Calculated properties

Q: What does optB86b-vdW on r²SCAN geometries give for Zr migration by the vacancy mechanism in Ru2Al3 (space group I4/mmm) (on Al's site, paired with a vacancy of Al) (remark: not checked against measurements; a lower, disordered structure isn't counted)?
A: The solute–vacancy binding energy (positive = attractive) is 0.03 eV.

Task: estimate the r²SCAN+rVV10 on rev-vdW-DF2 geometries result for an ordered monolayer of the phosphonic acid C4H11O3P (R-PO(OH)2 → RPO3* + H2, R = butyl) on bare Ta(110) substrate (1-molecule cell, 4.35 molecules/nm²) (remark: this kind of calculation missed its lab check; such changes were mostly too negative).
Answer: coating-induced work function change -2.36 eV